Simulation summary

titanium aluminum carbide (Ti2AlC) (space group P63/mmc), diffusion of interstitial Ge / RPBE on r2SCAN geometries (remark: not checked against measurements) / activation energy for migration within the (001) plane 0.16 eV / upper-bound activation energy for migration in three dimensions 7.12 eV / solution energy at the highest saddle point, relative to bulk Ge 0.52 eV
c-boron nitride, Va_B-Be_B associate, lowest-energy configuration for each charge state / DD-r2SCAN (remark: the spin is unsure; the pair may not be bound; not checked against measurements) / acceptor ionization energy (0/-1) 1.38 eV / pressure coefficient of the (0/-1) charge transition level with respect to the valence band edge -6 meV/GPa / d(EC − ET)/dp, 0/-1 level 10 meV/GPa
gaseous SiCl3(acac), name: (acetylacetonato)trichlorosilane / binary-encounter-Bethe (BEB) theory on G0W0 levels//ωB97X-D3(BJ) (remark: not checked against measurements) / kiz (Maxwellian, Te = 2 eV) 5.7e-16 m³/s / kiz (Maxwellian, Te = 3 eV) 5.1e-15 m³/s / kiz (Maxwellian, Te = 5 eV) 3.5e-14 m³/s / kiz (Maxwellian, Te = 10 eV) 1.9e-13 m³/s
product complex of the gas-phase ligand exchange Mo((CH3)3CN)2(N(CH3)2)2 + BH3 → MoH((CH3)3CN)2(N(CH3)2) + BH2N(CH3)2, multiplicity: singlet / ωB97X-D3(BJ) / distance between the Mo and N atoms whose bond is broken in the reaction 2.22 Å / Mayer bond order of the Mo–N bond broken in the reaction 0.52 / distance between the B and H atoms whose bond is broken in the reaction 3.75 Å / Mayer bond order of the B–H bond broken in the reaction 0.00 / Mo-H internuclear distance for the bond formed in going from reactants to products 1.71 Å / MBO of the Mo–H bond that forms in the reaction 0.84
amorphous ternary oxide containing indium and gallium in a mole ratio of 1 to 5, Ga atom (with a share of the trapped electrons; neighbours O at 1.84, 1.86 and 1.92 Å; nearest metal Ga at 2.42 Å; 2.21 Å from the defect) at an O vacancy (charge 0; the missing O was bonded to 3 Ga; nearest metals Ga at 1.7 Å, Ga at 2.2 Å, Ga at 2.2 Å, Ga at 3.4 Å and Ga at 3.5 Å) / r2SCAN ΔSCF (remark: not checked against measurements; a learned potential made the glass; includes a lasting rearrangement of the glass) / ΔBE(Ga 2p) relative to the Ga mean in the defect-free film -0.79 eV
reaction Zr(CH3)2Cp2* → Zr(CH3)Cp2* + CH3* on Al-terminated D023-ZrAl3(110) / rev-vdW-DF2 (remark: this method missed its lab check; the barrier may be too low, as DFT didn't follow the whole path; the barrier may be far too high, as the path may not begin at the reactant's lowest pose) / energy barrier for the surface reaction from the adsorbed initial state 0.63 eV / transition-state energy referenced to the vapour-phase reactant -0.12 eV
hydroxylated monoclinic HfO2(-111), with 2.3 terminal OH and 2.3 bridging OH per nm², band of the Hf-O stretch of OH bonded to Hf (one mode per cell) at the reacting site before the step O-H* + MoOCl4 → O-MoOCl3* + HCl, 1.3 nm² cell / rev-vdW-DF2 (remark: such values missed their lab check in r2SCAN+rVV10; other bonds also changed, which the equation doesn't show; less sure, as it couples to atoms that were held) / harm. freq. 517 cm⁻¹
NH2/NH-terminated β-Si3N4(0001) (6.0 and 6.0 nm⁻², respectively), reaction N-H* + B(OEt)3 → N-B(OEt)2* + EtOH (first ligand exchange), 1.50 nm² supercell / transition-state theory on HSE06-D3(BJ)//r2SCAN+rVV10 with a ωB97M-V cluster correction (remark: r2SCAN+rVV10 missed its lab check on barriers) / log_10 k(100 °C) for barrier crossing by the adsorbed reactant (k in s⁻¹) -4.9 / log_10 k(200 °C) for barrier crossing by the adsorbed reactant (k in s⁻¹) -1.3 / log_10 k(300 °C) for barrier crossing by the adsorbed reactant (k in s⁻¹) 1.1 / log_10 k(400 °C) for barrier crossing by the adsorbed reactant (k in s⁻¹) 2.8
3-atom Re cluster supported on α-cristobalite SiO2(101) with a single-silanol density of 4.9 nm⁻², most stable structure located, not reacted with the substrate / rev-vdW-DF2 (remark: the same calculation in r2SCAN+rVV10 missed its lab check; may include a change of the surface itself; rests on an intact structure that is metastable against reacting with the surface; the flat form isn't level) / Eb/n relative to isolated adatoms (positive = attractive) 2.98 eV / single-atom removal energy, referenced to an isolated adatom on the surface 4.26 eV / energy per atom relative to the bulk metal 4.84 eV / cohesive energy per atom of the adsorbed cluster, including its bonding to the surface, vs. free atoms (positive = bound) 3.25 eV
tungsten disilicide (WSi2) (space group I4/mmm), Rh_W center / r2SCAN meta-GGA (remark: not checked against measurements; may not be converged with the cell's size) / Rh impurity formation energy, referenced to bulk Rh and bulk W 0.89 eV
4H-SiC (P63mc) with Cd on 6.25% of the C sites (3.0×10²¹ cm⁻³), periodic array of neutral dopants, site beside 4 Si (hexagonal), at the undoped r2SCAN lattice, site symmetry 3m, no spin-orbit coupling / TASK on r2SCAN geometries (remark: not checked against measurements; the structure may be peculiar to so small a cell; another form is close in energy, and other methods may prefer it; the conduction band edge is ill-defined) / fourth-lowest split CBM level, shift on doping 0.523 eV / percentage spectral weight of the fourth-lowest split CBM level 9 %
elementary step CoH(PF3)4* → CoH(PF3)3* + PF3* on CoSi(100) (Co/Si termination) precovered with 5.1 CH3 per nm², surface cell area 1.56 nm² / harmonic transition-state theory on RPBE//rev-vdW-DF2 (remark: it may split as it lands; only an estimate, as no saddle converged; may be too fast, as any rise to the separated fragments isn't counted; the reactant is unbound in this method, so this means little) / log10(kf/s⁻¹) at 200 °C -22.7 / log10(kf/s⁻¹) at 300 °C -16.8 / log10(kf/s⁻¹) at 400 °C -12.6
reaction Rh(acac)(CO)2* + O* → Rh(CO)2* + CH3C(O)2CHC(CH3)O* on Rh(111), acac: acetylacetonate / harmonic transition-state theory on optB88-vdW//rev-vdW-DF2 (remark: the same calculation in rev-vdW-DF2 missed its lab check on barriers; a ligand is bound by another atom than usual; the saddle is only one stage's, and another may be higher; DFT didn't follow the whole path) / log10 of the backward rate constant in site⁻¹ s⁻¹ at 300 °C and unit coverages 9.8
H-terminated 4H-SiC(0001) (one H per top Si atom) after adsorption of 12.2 H per nm², reaction 1/2 H2(g) → H(surface), 0.98 nm² surface cell / rev-vdW-DF2//r2SCAN+rVV10 (remark: r2SCAN+rVV10 missed its lab check on metals; a rebuilt layer, which a real surface needn't reach; on the hexagonally stacked one of this polytype's two terraces) / mean ΔE_rxn from zero up to this coverage 0.18 eV / mean energy change of the reaction on going from 8.1 nm⁻² to this coverage 0.22 eV
trigonal lithium niobate, Gd_Nb center / r2SCAN with HSE06 band edges (remark: the host's gap is unsure; the carriers probably lie mostly on the host's atoms; 4f levels left out) / (+4/+2) transition level above the valence band 1.19 eV / (+4/+2) transition level below the conduction band 3.84 eV / (+2/-2) transition level above the valence band 1.34 eV / (+2/-2) transition level below the conduction band 3.69 eV
the gas-phase oxidative addition IrCp + CH3OH → IrH(CH3O)Cp / CCSD(T)//ωB97X-D3(BJ) (remark: the same calculation in ωB97M-V missed its lab check on activation energies; strong spin-orbit coupling is left out; its basis overbinds saddles with such heavy atoms, so the barrier is probably too low) / Δ‡H at 298 K (singlet PES, referenced to separated reactants) -88.9 kJ mol⁻¹
zincite (zinc oxide), Sn_Zn-Si_Zn associate, charge +2, Cs symmetry, local vibrational mode: the 2nd highest of 6 / HSE06 at r2SCAN's lattice (remark: its lab check passed, but had no case like this) / harm. freq. 865 cm⁻¹
gaseous In(NMe3)⁻, triplet, in loosely held pieces, anion of: (trimethylamine)indium / r2SCAN-D4//ωB97X-D3(BJ) (remark: the singlet is spin-contaminated, so the true gap is probably about twice this; another form is lower in this method) / ΔE_elec(singlet − triplet) 0.10 eV
V_O near the HfO2/GaN(0001) interface, 2.1 Å into amorphous HfO2 from interface 2 (N face, (000-1), of GaN), site bonded to 3 Hf / HSE06 hybrid DFT (remark: one site in one model; a lower structure may be missing; this method missed its lab check) / effective Hubbard correlation energy U of the defect at charge +1 0.37 eV
amorphous 5:1:3 indium-gallium-zinc oxide, O atom (bonded to 2 In and 2 Zn; 3.92 Å from the defect) at interstitial H (charge -1; as H on metal; nearest metals Zn at 1.7 Å, In at 1.9 Å, Zn at 2.6 Å, In at 3.2 Å and In at 3.3 Å) / r2SCAN meta-GGA (remark: not checked against measurements; a learned potential made the glass; usually not the lowest form at this charge; includes a lasting rearrangement of the glass; without the cell's charged background, about 0.2 eV higher per unit of positive charge; with the core hole its sign may differ) / initial-state chemical shift of the O 1s binding energy from its mean in the defect-free film -0.04 eV / O 1s BE shift (initial state only, same atom, defective minus pristine) 0.02 eV
gaseous WF6, name: tungsten hexafluoride / G0W0@ωB97X-D3(BJ)//ωB97X-D3(BJ) (remark: not checked against measurements) / electron binding energy of occupied level 7, numbered downward from the highest with degenerate levels taken together 37.3 eV / electron binding energy of occupied level 8, numbered downward from the highest with degenerate levels taken together 38.3 eV
the reaction WO2Cl2(g) + 8/3 BH3(g) → W(s) + 2/3 BCl3(g) + 2 BH2OH(g) + H2(g) / optB88-vdW//rev-vdW-DF2 (remark: this method missed its lab check, putting depositions too far uphill) / reaction energy (electronic) -3.36 eV / reaction Gibbs energy at 200 °C with all gaseous species at partial pressures of 1 bar -3.03 eV / reaction Gibbs energy at 300 °C with all gaseous species at partial pressures of 1 bar -3.00 eV / reaction Gibbs energy at 400 °C with all gaseous species at partial pressures of 1 bar -2.97 eV
gaseous Mo(CO)5(PMe3)⁻, doublet, in loosely held pieces, anion of: pentacarbonyl(trimethylphosphine)molybdenum / ωB97X-D3(BJ) / d_min(Mo–C) 1.939 Å / d(Mo–P) 4.853 Å
hydrogenated amorphous silicon carbonitride (SiCN:H) with 21% H (modelled as Si46N32C26H28), reaction Si-N + H2 → Si-H + H-N of one molecule with one Si-N bond, at one 1.87 Å bond picked for a low transition state, with the attacked Si bonded to 3 N and 1 C, and the leaving N to 3 Si at angles of 108° and 133° to the bond / r2SCAN on r2SCAN+rVV10 geometries (remark: the same calculation in r2SCAN+rVV10 missed its lab check on reaction energies; the glass is a bond-switching model; this glass's gap and easiest reactions may be those of defects) / ΔEr with respect to the isolated gas molecule and the empty glass host (exothermic if < 0) -0.67 eV
the second intermediate in the aqueous cleavage of the Ti-O bond of Ti(OSiH3)2(OH)-OSiH3 (a cluster model of a silicate of Ti) by H2O2 (keeping its O-O bond), 3 further explicit waters, etchant at 1 mol/L, a path on which the metal first binds the new group; at this point: with the bond whole and a new group other than water on the metal / B3LYP-D4/C-PCM / interatomic distance r(Ti-O) for the bond to the departing group 1.882 Å
hydroxyl-terminated α-Al2O3(0001) at a bridging OH coverage of 15.3 nm⁻², Cl atom (in Cl2Sb; bonded to Sb; accepting an H bond from O; one of 2 alike) of the adsorbed product of the step O-H* + SbCl3 → O-SbCl2* + HCl, adsorbed at an areal density of 0.73/nm² / r2SCAN ΔSCF on r2SCAN+rVV10 geometries (remark: its lab check passed, but had no case like this; the product may have lower forms; less sure, as electrons probably drifted into a level that the hole pulls down) / Cl 2p3/2 binding energy (referenced to the vacuum level of the adsorbate-free surface, calibrated to one measured line) 202.57 eV
reaction Ni(CH2CHCH2)(Cp)* → Ni(Cp)* + CH2CHCH2* on Ni-terminated δ-Ni2Si(100) (axes b < a < c) precovered with 22.9 Ni per nm², surface cell area 1.05 nm² / harmonic transition-state theory on r2SCAN+rVV10//rev-vdW-DF2 (remark: the same calculation in rev-vdW-DF2 missed its lab check on clean surfaces' barriers; may include the slab's own magnetism; an adsorbate's ring lies on the surface, and has nearly left its metal; an adsorbed state may be short-lived; the barrier may be too high, as the path starts above the reactants' lowest state; the program warned about an electronic state; no saddle was found on the path; may be too fast, as any rise to the separated fragments isn't counted) / log10(kf/s⁻¹) at 200 °C 8.9 / log10(kf/s⁻¹) at 300 °C 9.8 / log10(kf/s⁻¹) at 400 °C 10.4
bare (111) face of Cu2O, surface Cu atom (bonded to H and O, and to Si of the adsorbate; 0.6 Å below the adsorbate-free surface's top heavy atom; one of 2 alike) beside reacted Si2H6 (split into SiH3 (on Cu and O) and SiH3 (on Cu)), adsorbed at an areal density of 0.81/nm² / PBEsol ΔSCF on r2SCAN+rVV10 geometries (remark: its lab check passed, but had no case like this; another termination may be more stable; the surface is metastable, as it has a lower form; includes a rearrangement of the slab; other products may be lower; less sure for a transition metal in a compound) / copper 2p3/2 core-electron binding energy shift (ΔCEBE) from the same level in the substrate 0.90 eV
Ir(111), with a quarter layer of O in fcc hollows (2×2), band of the C-H stretch of CH bonded to two C, Ir and Pt (mixed with the symmetric C-H stretch of CH3 bonded to Pt; one mode per cell) at the reacting site after the step Pt(MeCp)Me3 → C9H15Pt* + H* (Pt(MeCp)Me3 dissociates at a C-H bond of the ring's methyl), 1.0 nm² cell / rev-vdW-DF2 (remark: the product may have lower forms) / mean bond length ⟨r⟩ of the stretching bonds 1.107 Å
amorphous InGa3Zn2O8 with an amorphous Al2O3 overlayer, Al atom (bonded to 5 O at 1.81 to 2.11 Å; 2.0 Å from the defect's centre; 2.5 Å into the amorphous Al2O3 from the interface) at an O vacancy (charge 0; 1.9 Å into the amorphous Al2O3 from the interface) in a stack / r2SCAN ΔSCF on HSE06 geometries (remark: atoms' shifts narrowly missed their lab check; one small model of the interface; the frozen core made Al's shifts 12% off in test molecules) / ΔEB(Al 2p) relative to the same atom in the defect-free system 0.53 eV
Zn at the Σ11 (113)[1-10] symmetric tilt grain boundary in bcc Mo, one solute atom per 0.99 nm² / GGA-PBEsol (remark: only its sign in r2SCAN was checked against measurements) / Rice-Wang ΔW_sep per solute, most favorable free-surface site on either side of the fracture (< 0 embrittling) -1.01 eV
threefold-coordinated Ge atom bonded to two Ge and one O, close to the SiO2/Ge(001) interface, 0.6 Å into the Ge from interface 1, total charge 0, reaction: Ge• + HCl → Ge-Cl + H / r2SCAN meta-GGA (remark: one path at one site in one model; a route with other bond changes is lower; the released atom ends up bonded, not free; an end point may not be fully relaxed; may include a change elsewhere in the stack; more than one step, with one saddle converged; not checked against measurements) / backward barrier 0.67 eV